First-principles data

rev-vdW-DF2//r2SCAN+rVV10 predicts that the reaction C5H13O3Si* + H2O → C5H14O3Si + OH* at a full inhibitor layer of trimethoxy(propyl)silane (bound by Si(nPr)(OMe)3 + H* → SiC5H13O2* + CH4O; 1.8 per nm²) on TiN(111), with a full layer of O in the places of the next N, and H on one O in three (1.62 nm² cell) (remark: r2SCAN+rVV10 missed its lab check on layers' densities and losses; a higher saddle may lie on the way) has an activation barrier from the adsorbed state of 2.46 eV and a transition-state level, with the zero of energy at the separated reactants of 1.82 eV.

ωB97M-V//r2SCAN+rVV10 gives the reaction MoOF3* + H2 → MoHF3(OH)* on amorphous HfO2 with 6.7 OH per nm², carrying the product of O-H* + MoOF4 → O-MoOF3* + HF (1.19 nm² cell) (remark: not checked against measurements; one patch of a glass that a learned potential made; the precursor's own reaction is doubtful) an activation barrier from the adsorbed state of 2.17 eV, a transition-state level, with the zero of energy at the separated reactants of 2.08 eV and a ΔE, separated reactants → adsorbed products of 0.54 eV.

HSE06-D3(BJ)//r2SCAN+rVV10 gives the reaction O-H* + Cu(dmap)2 → O-Cu(dmap)* + Hdmap (Cu(dmap)2 = bis(1-dimethylamino-2-propoxo)copper) at a full inhibitor layer of (dimethylamino)trimethylsilane (bound by SiMe3(NMe2) + H* → SiC3H9* + C2H7N; 2.8 per nm²) on OH-terminated amorphous SiO2 (4.1 OH nm⁻²) (1.45 nm² surface unit cell) (remark: not checked against measurements; crowded by its periodic images; one patch of a glass that a learned potential made; the slab has a lower form) an activation barrier from the adsorbed state of 1.96 eV.

rev-vdW-DF2//r2SCAN+rVV10 predicts that the reaction N-H* + RuO4 → N-RuO3(OH)* on Si(100)-(2×1), with one NH2 and one H on each dimer, and every NH2 on the same side of the row (1.18 nm² cell) (remark: r2SCAN+rVV10 missed its lab check on barriers; a lower, reacted state exists; an electron probably moves on adsorption) has an activation barrier from the adsorbed state of 1.07 eV.